First-principles data

Formula & Space group & Method & Result \\
\hline
AuRh2Te4 & C2/m & r²SCAN & interband ε2 at 3 eV 10; interband ε2 at 5 eV 7.2 \\
monoclinic Ca₃Ir₂Ga₄ & #12 & r²SCAN & interband ε2 at 3 eV 7.9; interband ε2 at 5 eV 6.0 \\
Mn2TiSi & P4/mmm & r²SCAN & interband ε2 at 3 eV 16; interband ε2 at 5 eV 11 \\
hexagonal Sr₃PdAl₃Si₂ & #189 & r²SCAN & interband ε2 at 3 eV 13; interband ε2 at 5 eV 5.4 \\
trigonal YScAu₂Ga₂ & #164 & r²SCAN & interband ε2 at 0.5 eV 23; interband ε2 at 0.75 eV 28; interband ε2 at 1 eV 27; interband ε2 at 1.25 eV 29; interband ε2 at 1.5 eV 22; interband ε2 at 2 eV 17 \\
hexagonal BaFe₂H₆ & #191 & r²SCAN & interband ε2 at 0.5 eV 12; interband ε2 at 0.75 eV 6.9; interband ε2 at 1 eV 4.0; interband ε2 at 1.25 eV 5.7; interband ε2 at 1.5 eV 6.5; interband ε2 at 2 eV 4.4 \\
monoclinic Pd₈AuP₂ & #12 & r²SCAN & interband ε2 at 0.5 eV 74; interband ε2 at 0.75 eV 47; interband ε2 at 1 eV 35; interband ε2 at 1.25 eV 27; interband ε2 at 1.5 eV 24; interband ε2 at 2 eV 17 \\
hexagonal Pd₆GaSb₂ & #189 & r²SCAN & interband ε2 at 0.5 eV 52; interband ε2 at 0.75 eV 43; interband ε2 at 1 eV 31; interband ε2 at 1.25 eV 26; interband ε2 at 1.5 eV 28; interband ε2 at 2 eV 27 \\
Ca2Au7Ge2 & C2/m & r²SCAN & interband ε2 at 3 eV 7.4; interband ε2 at 5 eV 5.8 \\
NbMo & Cmmm & r²SCAN & interband ε2 at 0.5 eV 55; interband ε2 at 0.75 eV 40; interband ε2 at 1 eV 33; interband ε2 at 1.25 eV 31; interband ε2 at 1.5 eV 31; interband ε2 at 2 eV 28 \\
tetragonal La₂Ag₄InAl₃ & #115 & r²SCAN & interband ε2 at 3 eV 8.0; interband ε2 at 5 eV 7.5 \\
TaIrPd & Cmcm & r²SCAN & interband ε2 at 3 eV 23; interband ε2 at 5 eV 15 \\